| Formula | Space group | System | Functional | Volume [Å³/atom] |
|---|---|---|---|---|
| SnGe2Si5 | P3m1 | - | PBEsol | 22 |
| titanium orthosilicate | P2/c, monoclinic | at a pressure of 16 GPa | PBEsol | 9 |
| Ta5Ge3 | I4/mcm, tetragonal | under biaxial strain of -0.5% in the (001) plane | PET-OMAD-S (machine-learned potential) | 16 |
| Ga2Zn2Ca | P4/nmm, tetragonal | - | PBE | 20 |